Computed values

transition-state theory on r2SCAN+rVV10 gives bis(acetylacetonato)dioxomolybdenum adsorbed on hydroxylated monoclinic ZrO2(-111), with 4.5 bridging OH per nm² (1.33 nm² cell, gas at 10 Pa) (remark: not checked against measurements; includes a rearrangement of the surface) a log10 of the equilibrium site occupancy (fraction of sites) by the intact molecule at 250 °C, neglecting reactions of 0.0.
transition-state theory on rev-vdW-DF2//r2SCAN+rVV10 gives HfCl4 adsorbed on a full inhibitor layer of octylphosphonic acid (bound by OctPO3H2 + OH* → PC8H18O3* + H2O; 4.1 per nm²), less one molecule per cell, on amorphous SiO2 surface with an OH density of 4.1 nm⁻² (1.45 nm² supercell, gas pressure 10 Pa) (remark: not checked against measurements; it binds more strongly between the inhibitors; one patch of a glass that a learned potential made; rates may be too high at low temperature; the reference layer relaxed to a lower form; the slab has a lower form; with estimated vibrations) a log10 of the equilibrium site occupancy (fraction of sites) by the intact molecule at 250 °C, neglecting reactions of -8.1.
transition-state theory on optB88-vdW//r2SCAN+rVV10 predicts that tetrakis(dimethylamido)hafnium adsorbed on a full inhibitor layer of CF3C2H4SH (bound by CF3C2H4SH → C3H4SF3* + ½ H2; 5.7 per nm²), less one molecule per cell, on clean ruthenium (0001) surface (1.57 nm² supercell, gas pressure 10 Pa) (remark: not checked against measurements; the reference layer relaxed to a lower form; with estimated vibrations) has a log10 of the equilibrium site occupancy (fraction of sites) by the intact molecule at 250 °C, neglecting reactions of -8.9.
transition-state theory on optB88-vdW//r2SCAN+rVV10 predicts that MoCl5 adsorbed on β-Si3N4(0001) with 6.0 Si-H and 6.0 NH per nm² (1.50 nm² cell, gas at 10 Pa) (remark: not checked against measurements; includes a rearrangement of the surface; the adsorbed molecule has a nearly broken bond) has a log10 of the equilibrium site occupancy (fraction of sites) by the intact molecule at 250 °C, neglecting reactions of -10.1.
transition-state theory on rev-vdW-DF2//r2SCAN+rVV10 gives Mo(CO)6 adsorbed on a full inhibitor layer of iodoethane (bound by EtI → C2H5* + I*; 2.6 per nm²), less one molecule per cell, on clean molybdenum (110) surface (1.54 nm² supercell, gas pressure 10 Pa) (remark: not checked against measurements; it binds more strongly between the inhibitors; with estimated vibrations) a log10 of the equilibrium site occupancy (fraction of sites) by the intact molecule at 250 °C, neglecting reactions of -10.3.
transition-state theory on optB88-vdW//r2SCAN+rVV10 predicts that tetrakis(dimethylamido)hafnium adsorbed on a full inhibitor layer of 3-hexyne (bound by hexyne + H* → C6H11*; 3.1 per nm²), less one molecule per cell, on TiN(111) terminated by a full O overlayer where the next N plane would sit, with one H per three O (1.62 nm² supercell, gas pressure 10 Pa) (remark: not checked against measurements; with estimated vibrations) has a log10 of the equilibrium site occupancy (fraction of sites) by the intact molecule at 250 °C, neglecting reactions of -8.1.
transition-state theory on r2SCAN+rVV10 predicts that GeCl4 adsorbed on Si0.5Ge0.5(100)-(2×1):Cl (1 Cl per dimer atom) (1.22 nm² supercell, gas pressure 10 Pa) (remark: not checked against measurements; one random arrangement of the alloy) has a log10 of the equilibrium site occupancy (fraction of sites) by the intact molecule at 250 °C, neglecting reactions of -9.7.
transition-state theory on ωB97M-V//r2SCAN+rVV10 gives HfCl4 adsorbed on a full inhibitor layer of butyltrihydroxysilane (bound by Si(nBu)(OH)3 + OH* → SiC4H11O3* + H2O; 4.2 per nm²) on amorphous HfO2 surface with an OH density of 6.7 nm⁻² (1.19 nm² supercell, gas pressure 10 Pa) (remark: not checked against measurements; one patch of a glass that a learned potential made; the reference layer relaxed to a lower form; with estimated vibrations) a log10 of the equilibrium site occupancy (fraction of sites) by the intact molecule at 250 °C, neglecting reactions of -7.0.
transition-state theory on r2SCAN+rVV10 predicts that trimethylindium adsorbed on a full inhibitor layer of (dimethylamino)trimethylsilane (bound by SiMe3(NMe2) + H* → SiC3H9* + C2H7N; 2.7 per nm²) on amorphous Al2O3 with 7.2 OH per nm² (1.11 nm² cell, gas at 10 Pa) (remark: not checked against measurements; one patch of a glass that a learned potential made; the slab has a lower form; with estimated vibrations) has a log10 of the equilibrium site occupancy (fraction of sites) by the intact molecule at 250 °C, neglecting reactions of -6.4.
transition-state theory on rev-vdW-DF2//r2SCAN+rVV10 gives MoO2Cl2 adsorbed on a full inhibitor layer of butanethiol (bound by BuSH + OH* → C4H9S* + H2O; 5.5 per nm²), less one molecule per cell, on hydroxylated wurtzite ZnO(0001), with 5.6 bridging OH per nm² (1.44 nm² cell, gas at 10 Pa) (remark: not checked against measurements; it binds more strongly between the inhibitors; rates may be too high at low temperature; the polar slab has an unscreened field; with estimated vibrations) a log10 of the equilibrium site occupancy (fraction of sites) by the intact molecule at 400 °C, neglecting reactions of -11.0.
transition-state theory on optB88-vdW//r2SCAN+rVV10 gives MoO2Cl2 adsorbed on a full inhibitor layer of aniline (bound by aniline → C6H6N* + ½ H2; 3.9 per nm²), less one molecule per cell, on bare cubic TaN(100), distorted (1.54 nm² cell, gas at 10 Pa) (remark: not checked against measurements; its electronic state is in doubt; the ideal slab's distortion is peculiar to this cell; with estimated vibrations) a log10 of the equilibrium site occupancy (fraction of sites) by the intact molecule at 400 °C, neglecting reactions of 0.0.
transition-state theory on rev-vdW-DF2//r2SCAN+rVV10 predicts that bis(ethylcyclopentadienyl)ruthenium adsorbed on a full inhibitor layer of octylphosphonic acid (bound by OctPO3H2 → PC8H18O3* + ½ H2; 5.4 per nm²) on clean copper (111) surface (1.48 nm² supercell, gas pressure 10 Pa) (remark: not checked against measurements; with estimated vibrations) has a log10 of the equilibrium site occupancy (fraction of sites) by the intact molecule at 250 °C, neglecting reactions of -11.2.
transition-state theory on ωB97M-V//r2SCAN+rVV10 gives H2 adsorbed on a-TiO2 (4.1 OH nm⁻²) bearing O-Mo(CO)3(cht·H)* from O-H* + Mo(cht)(CO)3 → O-Mo(CO)3(cht·H)* (1.46 nm² supercell, gas pressure 10 Pa) (remark: not checked against measurements; one patch of a glass that a learned potential made) a log10 of the equilibrium site occupancy (fraction of sites) by the intact molecule at 250 °C, neglecting reactions of -8.5.
transition-state theory on optB88-vdW//r2SCAN+rVV10 predicts that MoF6 adsorbed on bare Rh(111) (0.99 nm² cell, gas at 10 Pa) (remark: not checked against measurements; its electronic state is in doubt; r2SCAN+rVV10's magnetism here may be an artefact) has a log10 of the equilibrium site occupancy (fraction of sites) by the intact molecule at 250 °C, neglecting reactions of -1.9.
transition-state theory on r2SCAN+rVV10 gives bis(cyclopentadienyl)dimethylhafnium adsorbed on a full inhibitor layer of aniline (bound by aniline → C6H6N* + ½ H2; 2.7 per nm²) on clean tungsten (110) surface (1.48 nm² supercell, gas pressure 10 Pa) (remark: not checked against measurements; its electronic state is in doubt; with estimated vibrations) a log10 of the equilibrium site occupancy (fraction of sites) by the intact molecule at 250 °C, neglecting reactions of -6.6.
transition-state theory on optB88-vdW//r2SCAN+rVV10 predicts that tetrakis(ethylmethylamido)hafnium adsorbed on bare NiAl(110) surface (0.92 nm² supercell, gas pressure 10 Pa) (remark: not checked against measurements; crowded by its periodic images) has a log10 of the equilibrium site occupancy (fraction of sites) by the intact molecule at 250 °C, neglecting reactions of 0.0.
transition-state theory on r2SCAN+rVV10 gives H2O adsorbed on a full inhibitor layer of butanethiol (bound by BuSH + OH* → C4H9S* + H2O; 3.8 per nm²) on disordered RuO2/Ru(0001) with 3.8 OH nm⁻², a stand-in for ruthenium's native oxide (1.57 nm² supercell, gas pressure 10 Pa) (remark: this method missed its lab check on layers' densities and losses; its electronic state is in doubt; one patch of a glass that a learned potential made) a log10 of the equilibrium site occupancy (fraction of sites) by the intact molecule at 250 °C, neglecting reactions of -4.2.
transition-state theory on r2SCAN+rVV10 predicts that MoCl5 adsorbed on Co(0001)-(1×1)-H with H in fcc sites (0.84 nm² supercell, gas pressure 10 Pa) (remark: not checked against measurements; a structure isn't fully relaxed; another reaction may be faster; the adsorbed molecule has a nearly broken bond) has a log10 of the equilibrium site occupancy (fraction of sites) by the intact molecule at 250 °C, neglecting reactions of -4.8.
transition-state theory on optB88-vdW//r2SCAN+rVV10 gives H2 adsorbed on Si(100)-(2×1), with one H on each dimer atom, carrying the product of Mo(MeCp)(CO)2(NO) → Mo(MeCp)(CO)(NO)* + CO (1.18 nm² cell, gas at 10 Pa) (remark: not checked against measurements) a log10 of the equilibrium site occupancy (fraction of sites) by the intact molecule at 250 °C, neglecting reactions of -6.6.
transition-state theory on optB88-vdW//r2SCAN+rVV10 gives MoO2Cl2 adsorbed on a full inhibitor layer of butanethiol (bound by BuSH → C4H9S* + ½ H2; 5.7 per nm²) on bare Ir(111) (1.59 nm² cell, gas at 10 Pa) (remark: not checked against measurements; with estimated vibrations) a log10 of the equilibrium site occupancy (fraction of sites) by the intact molecule at 400 °C, neglecting reactions of -8.2.
transition-state theory on rev-vdW-DF2//r2SCAN+rVV10 predicts that bis(ethylcyclopentadienyl)ruthenium adsorbed on a full inhibitor layer of ethanol (bound by EtOH + OH* → C2H5O* + H2O; 3.4 per nm²) on OH-terminated a-MoO3 (4.1 OH/nm²) as a model for molybdenum native oxide (1.46 nm² supercell, gas pressure 10 Pa) (remark: not checked against measurements; its electronic state is in doubt; one patch of a glass that a learned potential made; with estimated vibrations) has a log10 of the equilibrium site occupancy (fraction of sites) by the intact molecule at 250 °C, neglecting reactions of -6.8.